Q: What does DFT (r2SCAN) give for substitutional Hf on the Si site (HfSi) in RhSi (rhodium silicide) in Pnma, orthorhombic?
A: The Bader charge on Hf is 1.75 e, the magnetic moment on the Hf atom is 0 μB, the relaxation volume is 10.4 Å^3, the closest Hf-Rh contact is 2.53 Å and the closest Hf-Si contact is 2.81 Å.

Task: estimate the r2SCAN on r2SCAN+rVV10 geometries result for a surface Hf atom (bonded to 6 O, and to F of the adsorbate; 1.1 Å below the adsorbate-free surface's top heavy atom) beside intact adsorbed SiF4 on clean (001) face of HfO<sub>2</sub> in the monoclinic phase (coverage = 0.95/nm2) (remark: the surface is metastable, as it has a lower form; at best metastable, as a reacted form is lower; a bond of the surface opens).
Answer: net Bader charge of the hafnium atom in the ground state 2.64 e and Bader atomic charge q(Hf) in the core-hole final state, hole charge counted 2.79 e